trigonal Zr₆CO₂ (P-31m, trigonal), (10-10) surface, film 14.6 angstroms in thickness by r²SCAN+rVV10 → electron work function 3.2 eV
HfSbS4, sheet by r²SCAN → electron work function 6.0 eV